Computed values

## B6Mg2Rh in Cmmm
PBEsol results
fully quasi-harmonic average linear thermal expansivity at 300 K using the PBEsol functional: 8.0 ppm/K
proportion of the expansion from γ > 0 modes offset by γ < 0 modes at 300 K in PBEsol: 0.0 %

## PdPt2Ta in I4/mmm
PBEsol results
fully quasi-harmonic average linear thermal expansivity at 300 K using the PBEsol functional: 8.2 ppm/K
proportion of the expansion from γ > 0 modes offset by γ < 0 modes at 300 K in PBEsol: 0.0 %
PBEsol-calculated average linear TEC mismatch with a 8 × 10⁻⁶ K⁻¹ target in the range 300–1000 K: 0.0 ppm/K

## CaN2Ta in R-3m
PBEsol results
fully quasi-harmonic average linear thermal expansivity at 300 K using the PBEsol functional: 9.1 ppm/K
proportion of the expansion from γ > 0 modes offset by γ < 0 modes at 300 K in PBEsol: 0.0 %

## Cd6Tm2Zn in C2/m
PBEsol results
fully quasi-harmonic average linear thermal expansivity at 300 K using the PBEsol functional: 22.2 ppm/K
proportion of the expansion from γ > 0 modes offset by γ < 0 modes at 300 K in PBEsol: 0.0 %
mismatch in average coefficient of linear thermal expansion (CLTE) at 300 K against a reference of 21 × 10⁻⁶/K (PBEsol): 1.6 ppm/K

## NZr6 in R-3
PBEsol results
fully quasi-harmonic average linear thermal expansivity at 300 K using the PBEsol functional: 6.5 ppm/K
proportion of the expansion from γ > 0 modes offset by γ < 0 modes at 300 K in PBEsol: 0.0 %

## PaRe2 in I41/amd
PBEsol, fully quasi-harmonic results
fully quasi-harmonic average linear thermal expansivity at 300 K using the PBEsol functional: 4.8 ppm/K

## Er2NiSn6 in Cmmm
PBEsol results
fully quasi-harmonic average linear thermal expansivity at 300 K using the PBEsol functional: 15.5 ppm/K
proportion of the expansion from γ > 0 modes offset by γ < 0 modes at 300 K in PBEsol: 0.0 %

## B4NZr3 in R-3m
PBEsol results
fully quasi-harmonic average linear thermal expansivity at 300 K using the PBEsol functional: 5.5 ppm/K
proportion of the expansion from γ > 0 modes offset by γ < 0 modes at 300 K in PBEsol: 0.0 %

## Tl2PbSb in P4/nmm
PBEsol results
fully quasi-harmonic average linear thermal expansivity at 300 K using the PBEsol functional: 53.6 ppm/K
proportion of the positive thermal expansion contribution cancelled by negative-Grüneisen phonons at 300 K in PBEsol: 0.0 %

## BaRh4Sb12 in Im-3
PBEsol results
fully quasi-harmonic average linear thermal expansivity at 300 K using the PBEsol functional: 9.1 ppm/K
proportion of the expansion from γ > 0 modes offset by γ < 0 modes at 300 K in PBEsol: 0.0 %

## Sb3SiZr5 in P63/mcm
PBEsol results
fully quasi-harmonic average linear thermal expansivity at 300 K using the PBEsol functional: 9.5 ppm/K
proportion of the expansion from γ > 0 modes offset by γ < 0 modes at 300 K in PBEsol: 0.0 %

## Pd2SbTe in P-6m2
PBEsol results
fully quasi-harmonic average linear thermal expansivity at 300 K using the PBEsol functional: 13.2 ppm/K
proportion of the expansion from γ > 0 modes offset by γ < 0 modes at 300 K in PBEsol: 1 %
PBEsol-calculated average linear TEC mismatch with a 8 × 10⁻⁶ K⁻¹ target in the range 300–1000 K: 4.4 ppm/K

## diyttrium trisulfide (Y2S3) in C2/m
PBEsol, fully quasi-harmonic results
fully quasi-harmonic average linear thermal expansivity at 300 K using the PBEsol functional: 10.2 ppm/K

## AgCaP in P-62m
PBEsol, fully quasi-harmonic results
fully quasi-harmonic average linear thermal expansivity at 300 K using the PBEsol functional: 18.8 ppm/K

## AlSiSr in P-6m2
PBEsol, fully quasi-harmonic results
fully quasi-harmonic average linear thermal expansivity at 300 K using the PBEsol functional: 15.0 ppm/K

## Dy3Hg3Sn2 in Cmcm
PBEsol results
fully quasi-harmonic average linear thermal expansivity at 300 K using the PBEsol functional: 17.0 ppm/K
proportion of the positive thermal expansion contribution cancelled by negative-Grüneisen phonons at 300 K in PBEsol: 0.0 %